DFT results

Task: estimate the r2SCAN-D4//PBE0-D3(BJ) result for the gas-phase reaction GeMe3(NiPr2) → GeMe3(NHiPr) + propene (remark: not checked against measurements).
Answer: 298 K reaction enthalpy 56.5 kJ mol⁻¹

Task: estimate the r2SCAN-D4//PBE0-D3(BJ) result for the gas-phase reaction Hf(NMe2)3(OEt) → Hf(NMe2)3(OH) + C2H4 (remark: not checked against measurements).
Answer: 298 K reaction enthalpy 69.1 kJ mol⁻¹

Q: What does r2SCAN-D4//PBE0-D3(BJ) give for the gas-phase reaction MoO2Cl → MoO2 + Cl?
A: The ΔH_r(T = 298 K) is 452.2 kJ mol⁻¹.

Q: What does PBE0-D3(BJ) give for the gas-phase reaction SiH3OCH(CH3)2 → CH3C(CH3)O + SiH4 (remark: not checked against measurements)?
A: The ΔH_r(T = 298 K) is 131.1 kJ mol⁻¹ and the ΔS at 298 K and 1 bar is 141 J/(mol K).

Q: What does r2SCAN-D4//ωB97X-D3(BJ) give for the ligand redistribution InF3(g) + Al(C2H5)3(g) → In(C2H5)F2(g) + Al(C2H5)2F(g) (remark: not checked against measurements)?
A: The ΔH_r(T = 298 K) is -171.7 kJ mol⁻¹.

Q: What does ωB97M-V//ωB97X-D3(BJ) give for the gas-phase reaction Ru(C2H5)Cp(CO) + Si(NH2)4 → RuH(NHSi(NH2)3)(C2H5)Cp(CO) (second reactant: a molecular model of an amino group; surface modeled: silicon nitride) (remark: not checked against measurements; a species has a lower, rearranged form)?
A: The ΔH_r(T = 298 K) is 67.4 kJ mol⁻¹, the Gibbs free energy of reaction at 100 °C and 1 bar is 134.0 kJ mol⁻¹, the Gibbs free energy of reaction at 200 °C and 1 bar is 152.8 kJ mol⁻¹, the Gibbs free energy of reaction at 300 °C and 1 bar is 171.5 kJ mol⁻¹ and the Gibbs free energy of reaction at 400 °C and 1 bar is 190.2 kJ mol⁻¹.

Q: What does ωB97M(2)//PBE0-D3(BJ) give for the gas-phase reaction Al(N(CH3)2)(CH3)2 → Al(CH3N)(CH3)2 + CH3 (remark: not checked against measurements)?
A: The ΔH_r(T = 298 K) is 372.7 kJ mol⁻¹.

Q: What does ωB97M-V//PBE0-D3(BJ) give for the gas-phase reaction GaCl2(NEtMe) → GaCl2(NHMe) + C2H4 (remark: not checked against measurements)?
A: The 298 K reaction enthalpy is 79.2 kJ mol⁻¹, the Δ_rG (298 K, 1 bar) is 30 kJ mol⁻¹, the Δ_rG (500 K, 1 bar) is -4 kJ mol⁻¹ and the Δ_rG (700 K, 1 bar) is -38 kJ mol⁻¹.